Calculated properties

| crystal | space group | system | method | electronic DOS in a window of about ±0.4 eV centered on the Fermi energy [states/eV per atom] |
|---|---|---|---|---|
| Zr6C5 | C2/m, monoclinic | - | DFT (LDA) | 0.300 |
| CrNb2 | I4/mmm, tetragonal | neutral Nb antisite on the Cr site (Nb_Cr), supercell size: 27 atoms | HSEsol | 0.832 |
| Cu7Ag2 | R-3, rhombohedral | Au replacing Cu (Au_Cu) (next to 6 Ag and 6 Cu), 1 out of 28 | DFT (LDA) | 0.289 |
| ZrAlSe | P4/nmm, tetragonal | - | DFT-PBEsol | 0.680 |
| Cu3AsSe4 | I-42m, tetragonal | Ta replacing Cu (Ta_Cu) (site 2 of 2), 1 out of 15 | DFT-PBEsol | 0.378 |
| AgNi2Sc | P4/mmm, tetragonal | Hf replacing Sc (Hf_Sc), 1 out of 8 | r2SCAN+SOC | 0.490 |
| Bi2IrLiO6 | R3, rhombohedral | neutral O self-interstitial (O_i), supercell size: 30 atoms | DFT (LDA) | 0.387 |
| Cu2BaP2 | P4/nmm, tetragonal | neutral Ba-site vacancy (V_Ba), supercell size: 30 atoms | optPBE-vdW | 0.431 |